DFT results

[r²SCAN+rVV10] Si(100)-(2×1), with one H on each dimer atom, band of the bend of SiH bonded to three Si (4 modes per cell) at the reacting site before the step Si-H* + MoO2Cl2 → Si-MoO2Cl* + HCl, 1.2 nm² cell: lowest harmonic frequency in the band = 613 cm-1, max. harmonic freq. in the band = 621 cm-1
[r²SCAN+rVV10] α-cristobalite SiO2(101) surface with 4.9 single silanol groups per nm², band of the bend of CH bonded to two C and Hf (the 4th highest in wavenumber of 5 such; 2 modes per cell) at the reacting site before the step O-Hf(C5H5)(NMe2)2* → O-HfH(C5H5)(NMe2)* + MeN=CH2 (earlier: HfCp(NMe2)3 binds at O-H and loses NMe2 as HNMe2), 1.6 nm² per periodic cell (remark: such values missed their lab check in r2SCAN+rVV10): lowest harmonic frequency in the band = 907 cm-1, max. harmonic freq. in the band = 915 cm-1
[r²SCAN+rVV10] β-Si3N4(0001) with surface densities of 6.0 nm⁻² for NH2 and 6.0 nm⁻² for NH, band of the N-H stretch of hydrogen-bonded NH2 bonded to two Si (2 modes per cell) at the reacting site after the step N-MoF5* + N2H4 → N-MoF4(NHNH2)* + HF (earlier: MoF6 binds at N-H and loses F as HF; one surface proton had also moved), 1.5 nm² per periodic cell (remark: such values missed their lab check in r2SCAN+rVV10; the product may have lower forms): lowest harmonic frequency in the band = 3103 cm-1, max. harmonic freq. in the band = 3130 cm-1, band position in the harmonic approximation with the electric vector perpendicular to the surface = 3109 cm-1, ν̃_harm for in-plane polarised light = 3115 cm-1